First-principles data

We ran rev-vdW-DF2 on AlBN2 in R3m, #160 and found that its volume is 8.3 A^3/atom.
When BaSrNb2O6 in Fm-3m, #225 ((001) in-plane biaxial strain of +1.5%, no out-of-plane cell relaxation) is calculated with DFT-PBE, the DOS within ~0.2 eV of E_F is 0.249 states/eV per atom.